With DFT (r2SCAN), we obtain for RaGe7N10 (100) (Pc, No. 7) a specific surface energy of 1.34 J/m^2.
With r2SCAN+rVV10, we obtain for K2BaTa2O7 (I4/mmm) a bulk modulus B0 of 117 GPa.
With r2SCAN+rVV10, we obtain for Ge3TeSe2 (10-13) (P3m1, No. 156) a specific surface energy of 0.36 J/m^2.
With DFT (r2SCAN), we obtain for K3NpO4(O2) (P21/c) a modulus of rigidity of 18 GPa and an elastic modulus of 47 GPa.